DFT results

* MnHfSb2 in P-3m1, (10-10) surface, 13.7 Å film: r²SCAN net moment 1.00 μB per atom
* tetragonal Al1 Ir4 La2 Sn3 in P-4m2: HSE density of states within about 0.4 eV of the Fermi level 0.501 states/eV per atom
* CrCo3 in P4/mmm, Zn substituting for Co (next to 8 Co and 4 Cr), 1 in 24: r²SCAN (remark: doubtful) lattice constant a 2.512 Å, lattice constant c 7.232 Å, mean distance from the doped site to its 12 nearest neighbours 2.579 Å, change in volume per atom 4.422 %
* tetragonal Hf1 Ir8(100) slab in I4/mmm, slab thickness = 8.2 Å: r²SCAN work function 4.78 eV
* trigonal ordered In0.375Ga0.625Se in P3m1, Sn on the Ga site (Sn_Ga) (site 4 of 5), on 1 of 15 sublattice sites: DD-PBE0 largest spin moment on one atom 0.145 μB
* orthorhombic N1 Nb3 Si1 in Cmcm: r²SCAN energy of formation -0.93 eV per atom
* orthorhombic Ni3 Si4 Ti2 in Cmce: GGA-PBEsol elastic Debye temperature 545.5 K
* tetragonal B4 Co4 Mg1 Sc1 in P4/mmm, neutral B vacancy (V_B) (site 1 of 2), cell size N_atoms = 40: GGA-PBEsol (remark: doubtful: the average over energy may be far from the value at the Fermi level itself, and can even change the other way) density of states within about 0.4 eV of the Fermi level 0.486 states/eV per atom